formula	symmetry	system	functional	remark	result
amorphous In-Ga-Zn-O (In:Ga:Zn = 2:1:3)	-	Zn atom (bonded to 4 O; 3.56 Å from the defect) at an O vacancy holding one H (charge -1; as H on metal; the missing O was bonded to 2 In and 2 Zn; nearest metals In at 1.4 Å, In at 2.3 Å, Zn at 2.4 Å, Zn at 3.1 Å and Zn at 3.1 Å)	DFT-r2SCAN	such values missed their lab check; a learned potential made the glass; it may ionize in a larger cell; metals trap two of the electrons, and in HSE06 such forms are almost never as stable as charge +1; the sign means little, as η is near 1	nuclear quadrupole coupling constant C_Q of ⁶⁷Zn 21.1 MHz; ηQ 0.90
one Si atom replacing C in the vicinity of the SiO2/4H-SiC(1-100) interface	-	0.7 Å inside the 4H-SiC as measured from interface 1, site with 4 bonds to Si	DFT-HSE06	one site in one model	net spin polarization N↑ − N↓ in charge state +2 0.00 Bohr magnetons; nearest-neighbor distance of the Si atom, to O, charge state +2 1.621 Å; atomic charge of Si in the intrinsic atomic orbital basis, charge state +2 0.85 e
Pca2_1 HfO2 (111) slab in vacuum (6 cation layers)	-	P ∥ c, 1 × (OH⁻ at +P, H⁺ at −P), 2 Y_Hf + 1 V_O per 45 Å² cell, dopants mid-film	r²SCAN+rVV10	not checked against measurements	average bond-vector change from doping in cation layer 1, counting from the positively polarized face 0.03 Å; average bond-vector change from doping in cation layer 2, counting from the positively polarized face 0.13 Å; average bond-vector change from doping in cation layer 3, counting from the positively polarized face 0.62 Å; average bond-vector change from doping in cation layer 4, counting from the positively polarized face 0.65 Å; average bond-vector change from doping in cation layer 5, counting from the positively polarized face 0.26 Å; average bond-vector change from doping in cation layer 6, counting from the positively polarized face 0.08 Å
interstitially incorporated Ga in amorphous LaAlO3	-	q = +3, mean over supercells	HSE06 on r²SCAN geometries	not checked against measurements; a learned potential made the glass; a lower path may be missing; the glass settles at the lowest site, which raises the barrier	barrier for 10 Å migration out of its deepest site 3.48 eV
monoclinic HfO2(001) bearing 7.6 bridging OH per nm² (hydroxylated)	-	reaction O-H* + O-AlMe2* → (O)2AlMe* + CH4 (later ligand exchange; following O-H* + AlMe3 → O-AlMe2* + CH4; the grafted Al is bonded to two O and one OH of the surface), lateral cell size 1.06 nm²	RPBE//r²SCAN+rVV10	r2SCAN+rVV10 missed its lab check on barriers; other bonds change too	E(TS) − E(adsorbed products) 2.02 eV
Sn at the Rh(111)/β-Si3N4(0001) coincidence interface	-	one impurity atom per 1.56 nm², near-coincidence match of 25:3 surface cells, in-plane rotation 30°, misfit accommodated by straining Si3N4 2% and 2%	DFT-r2SCAN	this method missed its lab check; an idealized interface, with no sites tried inside the Si3N4; the host has moments that may be an artifact; the fracture surfaces are metastable; includes a transfer of charge that parted faces wouldn't have	Rice-Wang change in work of separation per solute atom, solute on the Si3N4 fracture surface (negative if embrittling) 0.87 eV; ΔW_sep (solute on the Si3N4 fracture surface) 0.09 J/m2
adsorbate-free NiO(100)	-	reaction NiCl2(NH3)* + NH3(g) → NiCl2(NH3)2* at a top Ni atom (originally bonded to 5 O), A = 1.38 nm² per surface cell	rev-vdW-DF2//r²SCAN+rVV10	not checked against measurements	reaction energy of the ligand's uptake -0.68 eV
CaF2	Fm-3m	Y on Ca's site next to interstitial F, in its lowest form at each charge	DD-r²SCAN	not checked against measurements	trap level Et − Ev (+/0) 3.49 eV; shift per unit pressure of the (+1/0) defect level measured from the valence band edge, ET − EV -17 meV/GPa; pressure coefficient of EC − ε(+1/0) 88 meV/GPa